Calculated properties

- rhombohedral K6Na2MnW6O24·12H2O (R-3m): r²SCAN+U Vzz at the W nucleus -14.3 ×10²¹ V/m², tungsten electric field gradient (EFG) asymmetry parameter 0.30
- tetragonal SrAlGeF (P4/nmm): r²SCAN Vzz at the Sr nucleus 1.61 ×10²¹ V/m², strontium electric field gradient (EFG) asymmetry parameter 0.00, modulus of the strontium nuclear quadrupole coupling e²Qq/h 11.9 MHz, maximum strontium nuclear quadrupole resonance (NQR) frequency 1.98 MHz, Vzz at the Al nucleus -0.15 ×10²¹ V/m², aluminum electric field gradient (EFG) asymmetry parameter 0.00
- orthorhombic Cs5Nb2S4Br9 (Immm): r²SCAN+rVV10 Vzz at the Nb nucleus 11.0 ×10²¹ V/m², niobium electric field gradient (EFG) asymmetry parameter 0.21, modulus of the niobium nuclear quadrupole coupling e²Qq/h 85.1 MHz, maximum niobium nuclear quadrupole resonance (NQR) frequency 14.1 MHz, Vzz at the S nucleus 18.4 ×10²¹ V/m², sulfur electric field gradient (EFG) asymmetry parameter 0.21
- ludwigite-type Ni2AlO2(BO3): r²SCAN+U Vzz at the Al nucleus 2.03 ×10²¹ V/m², aluminum electric field gradient (EFG) asymmetry parameter 0.83, modulus of the aluminum nuclear quadrupole coupling e²Qq/h 7.20 MHz, maximum aluminum nuclear quadrupole resonance (NQR) frequency 1.96 MHz, Vzz at the B nucleus 2.66 ×10²¹ V/m², boron electric field gradient (EFG) asymmetry parameter 0.05
- SrCo2Ga (R-3m): r²SCAN Vzz at the Sr nucleus -11.2 ×10²¹ V/m², strontium electric field gradient (EFG) asymmetry parameter 0.00, modulus of the strontium nuclear quadrupole coupling e²Qq/h 82.7 MHz, maximum strontium nuclear quadrupole resonance (NQR) frequency 13.8 MHz, Vzz at the Co nucleus 2.15 ×10²¹ V/m², cobalt electric field gradient (EFG) asymmetry parameter 0.00
- MnCr2HfS6 (R3): r²SCAN Vzz at the Mn nucleus 0.62 ×10²¹ V/m², manganese electric field gradient (EFG) asymmetry parameter 0.00, modulus of the manganese nuclear quadrupole coupling e²Qq/h 4.91 MHz, maximum manganese nuclear quadrupole resonance (NQR) frequency 1.47 MHz, Vzz at the Hf nucleus 1.63 ×10²¹ V/m², hafnium electric field gradient (EFG) asymmetry parameter 0.00
- orthorhombic Mo2Cr (Cmcm): r²SCAN Vzz at the Cr nucleus 0.81 ×10²¹ V/m², chromium electric field gradient (EFG) asymmetry parameter 0.87, modulus of the chromium nuclear quadrupole coupling e²Qq/h 2.93 MHz, maximum chromium nuclear quadrupole resonance (NQR) frequency 1.64 MHz
- HfPtAl5 (P4/mmm): r²SCAN Vzz at the Hf nucleus -3.66 ×10²¹ V/m², hafnium electric field gradient (EFG) asymmetry parameter 0.00, modulus of the hafnium nuclear quadrupole coupling e²Qq/h 298 MHz, maximum hafnium nuclear quadrupole resonance (NQR) frequency 63.9 MHz